DFT results

orthorhombic GaAlSbBi [Pmm2] by PBE → shear modulus (Hill average) 23.61 GPa, Young's modulus (Hill average) 59.58 GPa, longitudinal speed of sound in a polycrystal 3.618 km/s, transverse speed of sound in a polycrystal 2.056 km/s, elastic Debye temperature 214.8 K
Hg6SeSTe4 [C222] by Stillinger-Weber (force field) → shear modulus (Hill average) 15.95 GPa, Young's modulus (Hill average) 43.00 GPa, Poisson's ratio (Hill average) 0.348, longitudinal speed of sound in a polycrystal 2.904 km/s, transverse speed of sound in a polycrystal 1.403 km/s, elastic Debye temperature 149.2 K
bcc iron, initial space group Fmmm, No. 69 by PET-OMat-S (machine-learned potential) → shear modulus (Hill average) 81.78 GPa, Young's modulus (Hill average) 200.8 GPa, elastic constant C11 204.1 GPa, elastic constant C12 82.03 GPa, elastic constant C44 99.46 GPa, energy relative to the bcc structure -0.99 meV/atom; vs experimental value: shear modulus = 80 GPa (average value for common material), Young's modulus = 197 GPa (298 K), C11 = 226 GPa (α, 298 K), C12 = 146.5 GPa (α, single crystal, 293 K, ultrasonic), C44 = 117 GPa (single crystal, 298 K)
monoclinic LuScTa$_2$O$_8$ [P2] by MACE-MPA-0+D3(BJ) (machine-learned potential) → shear modulus (Hill average) 62.32 GPa, Young's modulus (Hill average) 164.7 GPa, Poisson's ratio (Hill average) 0.322, longitudinal speed of sound in a polycrystal 5.401 km/s, transverse speed of sound in a polycrystal 2.769 km/s, elastic Debye temperature 402.4 K